Formula  Case  Theory  Remark  ε_∞ (mean)
HfO2 in the tetragonal P42/nmc phase with 6.25% aluminum and 6.25% tantalum substitution on the cation sublattice  0% biaxial strain relative to the polar phase's (001) plane, lowest-energy orientation for this phase, one Hf28Al2Ta2O64 SQS cell  r2SCAN+rVV10  not checked against measurements; the tetragonal cell is distorted, and is tetragonal only on average  4.64